Computed values

## tetragonal K2CaCdBi2 (space group #115)
DFT-PBEsol results
highest zone-centre vibration of the computed cell: 192.6 cm⁻¹